With r2SCAN+U shifted to the HSE06 gap, we obtain for BaTi2(P2O7)2 (C2/c) a refractive index at 589 nm (at 47° from a) of 1.70, a refractive index at 589 nm (along b) of 1.70 and a refractive index at 589 nm (at 34° from c) of 1.73.
Calculations on NaCaTiTaO6 (Pc) with r2SCAN shifted to the HSE06 gap yield a refractive index at 589 nm (at 3° from a) of 2.20, a refractive index at 589 nm (nearly perpendicular to the ab plane) of 2.22 and a refractive index at 589 nm (along b) of 2.23.
Calculations on KTl(SH)2 (I4/m) with r2SCAN shifted to the HSE06 gap yield a refractive index at 589 nm (across c) of 2.34 and a refractive index at 589 nm (along c) of 2.30.
With r2SCAN shifted to the HSE06 gap, we obtain for rubidium copper gold fluoride (Rb2CuAuF8) (Immm) a refractive index at 589 nm (along a) of 1.47, a refractive index at 589 nm (along b) of 1.72 and a refractive index at 589 nm (along c) of 1.75.
Calculations on strontium lead manganese bromide (SrPbMnBr6) (P-31c) with r2SCAN+U+rVV10 shifted to the HSE06 gap yield a refractive index at 589 nm (across c) of 2.07 and a refractive index at 589 nm (along c) of 2.03.
Calculations on Rb2BrF7 (C2/c) with r2SCAN shifted to the HSE06 gap yield a refractive index at 589 nm (along a) of 1.69, a refractive index at 589 nm (perpendicular to the ab plane) of 1.77 and a refractive index at 589 nm (along b) of 1.78.
Calculations on MnSiO3 (P21/c) with r2SCAN+U shifted to the HSE06 gap yield a refractive index at 589 nm (at 50° from c) of 1.72, a refractive index at 589 nm (along b) of 1.74 and a refractive index at 589 nm (at 37° from a) of 1.75. When MnSiO3 (rhodonite, P-1) is measured, the refractive index is 1.733 (at 589 nm).
Calculations on Ag2SeBr8 (P-1) with r2SCAN+rVV10 shifted to the HSE06 gap yield a refractive index at 589 nm (at 45° from c) of 2.74, a refractive index at 589 nm (at 41° from b) of 3.03 and a refractive index at 589 nm (at 49° from b) of 4.96.
With r2SCAN+rVV10 shifted to the HSE06 gap, we obtain for C8H6S2 (P2_1/c) a refractive index at 589 nm (at 36° from a) of 1.73, a refractive index at 589 nm (along b) of 2.00 and a refractive index at 589 nm (at 52° from c) of 2.43.
With r2SCAN+U shifted to the HSE06 gap, we obtain for silver magnesium chromium fluoride (AgMgCrF6) (P-31c) a refractive index at 589 nm (across c) of 1.53 and a refractive index at 589 nm (along c) of 1.52.
Calculations on Rb2FeIF6 (I4/mmm) with r2SCAN+U shifted to the HSE06 gap yield a refractive index at 589 nm (across c) of 1.55 and a refractive index at 589 nm (along c) of 1.71.
Calculations on Cs3La2NpTe6 (C2/m) with r2SCAN+rVV10 shifted to the HSE06 gap yield a refractive index at 589 nm (perpendicular to the ab plane) of 2.44, a refractive index at 589 nm (along b) of 2.63 and a refractive index at 589 nm (along a) of 2.76.
Calculations on CdZnTeSe (R3m) with r2SCAN+rVV10 shifted to the HSE06 gap yield a refractive index at 589 nm (across c) of 2.84 and a refractive index at 589 nm (along c) of 2.92.
With r2SCAN+rVV10 shifted to the HSE06 gap, we obtain for C6H17Ag2N3O5S2 (P21) a refractive index at 589 nm (at 21° from a) of 1.84, a refractive index at 589 nm (at 37° from c) of 1.88 and a refractive index at 589 nm (along b) of 1.91.
Calculations on Cs2WBrF6 (C2/m) with r2SCAN+U shifted to the HSE06 gap yield a refractive index at 589 nm (at 37° from a) of 1.66, a refractive index at 589 nm (along b) of 1.68 and a refractive index at 589 nm (at 14° from c) of 1.70.
With r2SCAN+rVV10 shifted to the HSE06 gap, we obtain for K2HfBr4Cl2 (C2/m) a refractive index at 589 nm (at 27° from a) of 1.85, a refractive index at 589 nm (at 10° from c) of 1.91 and a refractive index at 589 nm (along b) of 1.91.